Simulation summary

* aqueous species Ce(C2O4)3(H2O)2³⁻, distorted dodecahedral, doublet, ligand bound by 6 carboxyl O; ligand, in any protonation state: oxalate: B3LYP-D4/C-PCM with no outer waters bond distance from cerium to the nearest carboxyl oxygen of the ligand 2.475 Å, length of the longest cerium–carboxyl oxygen bond 2.512 Å, shortest Ce–O_w bond distance 2.653 Å, longest Ce–O(aqua) distance 2.665 Å